Calculated properties

Task: estimate the DFT-PBEsol result for InGaPAs [Pmm2] (3 + 3 superlattice).
Answer: reciprocal of the direction-averaged inverse hole effective mass 0.078 m0, shear modulus (VRH average) 36.38 GPa, E_VRH 92.61 GPa, polycrystalline Poisson's ratio ν (Hill average) 0.273, HV (empirical estimate) 5.494 GPa and longitudinal wave speed cL in a polycrystal 4.809 km/s